DFT results

bond-breaking step BCl$_{3}$* → BCl$_{2}$* + Cl* on boron-precovered molybdenum (321), 23.4 B nm⁻², supercell area of 1.11 nm²
functional: harmonic transition-state theory on RPBE//rev-vdW-DF2
remark: the layer has a lower arrangement that the search missed; the saddle has no imaginary mode on a rigid slab; the surface itself rearranges; counts from the reactant's rearranged layer
log10 of the reaction probability per incident gas molecule at 300 °C: -7.0